Computed values

At the PET-OMAD-S (machine-learned potential) level, Cd1 Ga1 Sb1 Te1 (R3m, no. 160) shows a ΔEf of -0.2 eV atom⁻¹.
According to PET-OMat-S+D3(BJ) (machine-learned potential), Ge incorporated on the Al sublattice in Al1 O3 Sn1 (P-31m, no. 162) (substitution level 1/6) has a ΔE_sub of 3.3 eV.
At the r²SCAN level, Pt substituting for Pd (site 2 of 2) in CoPd3 (I4/mmm) (1 in 24) (remark: doubtful: the cells may differ in a second way, such as a distortion that only some of them made, so their differences needn't come from the stated change) shows a lattice parameter along the a axis of 3.884 Å, a cell length c of 7.560 Å, an average of the 12 shortest interatomic distances from the doping site of 2.717 Å and a ΔV/V (per-atom volumes) of 0.373 %.
According to HSE06, a neutral He interstitial in Mg2TiSiN4 (Pmn21) (32-atom cell) has a calculated maximum gap around the Fermi energy of 3.994 eV and a calculated ε(lowest unoccupied) − ε(highest occupied) of 3.994 eV.
At the DD-RSH-CAM level, a neutral vacant Fr site in Br3 Fr1 Rb2 (P-3m1, no. 164) (simulation box of 24 atoms) shows a net μ_spin per cell of 1 μ_B and a maximum site-projected spin moment of 0.160 μ_B.
According to LC-ωPBE, the neutral H interstitial in Cl6 Ge1 Tl1 V1 (P312, no. 149) (simulation box of 27 atoms) (remark: doubtful) has a calculated maximum gap around the Fermi energy of 5.768 eV.
At the r²SCAN level, Nb incorporated on the Ta sublattice (site 2 of 2) in Mo1 Ta3 W4 (P4/mmm, no. 123) (substitution level 1/12) shows an electronic density of states near the Fermi level (within about 0.4 eV) of 0.530 states/eV per atom.
According to HSE06, a thin (110)-oriented layer of Ni5 V1 (film thickness ~9 Å, {311}-oriented with respect to the parent cubic axes, Pd in place of the outermost Ni) has a calculated energy gap of 0.0 eV.
At the PET-MAD-S 1.6 (machine-learned potential) level, Ga1 Ge1 La1 Zn2 (Imm2, no. 44) (remark: without LO-TO splitting) shows a highest optical phonon frequency at Γ of 213 cm^-1.
At the LDA level, the (100) facet of Cu2 Ni5 Ti1 (I4/mmm, no. 139) (5.4 Å thick film) shows an electronic density of states near the Fermi level (within about 0.2 eV) of 0.923 states/eV per atom.
According to PBEsol, As incorporated on the O sublattice (6-fold site) in tetragonal SrTiO3 (I4/mcm, no. 140) (substitution level 1/24) has a ΔE_sub of 8.7 eV.
According to r²SCAN, the (100) facet of Al1 Ga2 Mn3 (Cmmm, no. 65) (7.6 Å thick film) (remark: doubtful) has an electronic density of states near the Fermi level (within about 0.2 eV) of 0.567 states/eV per atom and a spin polarisation near the Fermi level of -26.28 %.
At the HSE06 level, the (101) facet of Ga4 Rh5 Ti1 (P4/mmm, no. 123) (11.5 Å thick film) shows a calculated energy gap of 0.0 eV.
According to r²SCAN, the neutral N interstitial in Ca1 Si1 Sr1 (P31m, no. 157) (simulation box of 27 atoms) (remark: doubtful) has a net μ_spin per cell of 0.493 μ_B and a maximum site-projected spin moment of 0.021 μ_B.
At the HSE06 level, the (11-20) surface of Ge4S2SeTe (R3m) (9.8 Å film) shows a conduction band minimum below the vacuum level of 3.9 eV.
According to HSE06+BSE, Na2AlBS4 (C2) has a median optical excitation energy of 6.392 eV.
According to HSEsol, a 2D sheet of Cl1 I1 Pd1 Se1 (P-1, no. 2) (2 monolayers) (remark: doubtful: the cells may differ in a second way, such as a distortion that only some of them made, so their differences needn't come from the stated change) has a conduction band minimum below the vacuum level of 4.6 eV.
At the PET-OMat-S (machine-learned potential) level, Ti3Fe2Al (P4/mmm) shows a bulk elastic modulus of 139 GPa.
At the MACE-MPA-0 (machine-learned potential) level, Co1 Fe2 Ni2 Pt1 (P4mm, no. 99) shows a lowest optical phonon frequency at Γ (imaginary shown as negative) of 76.01 cm^-1.
According to HSE06, the (11-20) facet of As1 C2 Ge1 Zr4 (P-6m2, no. 187) (5.0 Å thick film) (remark: doubtful: it includes the strain energy of another functional's geometry) has a surface energy γ of 2.1 J/m2.
At the PBEsol level, a neutral vacant Au site in Au1 Ge1 Na1 (Imm2, no. 44) (24-atom cell, μi = μi(pure element)) shows a formation energy E_f of 1.4 eV.
According to r²SCAN, ordered Ba0.25Sr0.75CdSbBr (Pm, no. 6) (remark: doubtful: it includes the strain energy of another functional's geometry) has a formation energy referenced to the R-3m phases of SrCdSbBr and BaCdSbBr of -0.601 meV per atom.
According to r²SCAN, Zr incorporated on the Hf sublattice in C2 Hf1 Ta1 (R-3m, no. 166) (substitution level 1/7) has an electronic density of states near the Fermi level (within about 0.4 eV) of 0.258 states/eV per atom.
According to HSE03, the (110) surface of Co2Hf3Si4 (C2/m) (14.2 Å film) has an electronic density of states near the Fermi level (within about 0.2 eV) of 0.457 states/eV per atom.
According to r²SCAN, La1 S1 Se1 Y1 (R3m, no. 160) has a lattice parameter along the a axis of 4.080 Å, a cell length c of 20.56 Å, a mass per unit volume of 5.695 g/cm3, a nearest-neighbor distance averaged over all atoms of 2.830 Å and a shortest interatomic distance of 2.739 Å.
At the rev-vdW-DF2 level, Pb incorporated on the In sublattice (6-fold site) in Hf1 In2 Se3 (P2_1/m, no. 11) (substitution level 1/8) (remark: doubtful: it includes the strain energy of another functional's geometry) shows a ΔE_sub of 0.5 eV.
According to SCAN, P substituting for B in Pt3B (P6322) (1 in 6) has an electronic density of states near the Fermi level (within about 0.4 eV) of 0.451 states/eV per atom.
According to HSE06, I4 In2 Rb1 Tl1 (P2/m, no. 10) has a calculated maximum gap around the Fermi energy of 2.642 eV and a calculated ε(lowest unoccupied) − ε(highest occupied) of 2.642 eV.
At the r²SCAN level, a neutral Sr vacancy in Sr2AuBi (P4/mmm) (32-atom cell, from the pure elements) shows a formation energy E_f of 2.3 eV.
At the SG4 level, WMoO6 (Pm) shows a directionally averaged hole effective mass (harmonic mean) of 1.733 mₑ.
According to r²SCAN+rVV10, pseudowollastonite-type SrSiO3 has a ΔEf of -3.3 eV atom⁻¹. In experiments on SrSiO3 (C2/c), the formation enthalpy is -1633.9 kJ/mol (298 K).
According to PBEsol, the (001) facet of N2 O1 Zr6 (Pnnm, no. 58) (4.9 Å thick film) has an electron work function of 3.2 eV.